Simulation summary

Formula; Symmetry; Theory; Electron effective mass along the b axis [m_0]; Electron effective mass along [10−1] [m_0]; Electron effective mass at 27° from [101] [m_0]
C17H17BrO5; P21; r2SCAN+rVV10; 5.7; 6.3; 11